Computed values

When CsLiCdSe₂ [P2/m] is calculated with PBEsol (remark: doubtful: it relaxed to a cell whose proportions differ from the given one's by over 8%), the atomic volume is 27.7 Å3/atom.
We ran LDA on Sn₇Ge₆Si [R3m] and found that its near-Fermi-level density of states (DOS, window half-width ≈ 0.4 eV) is 0.087 states/eV per atom.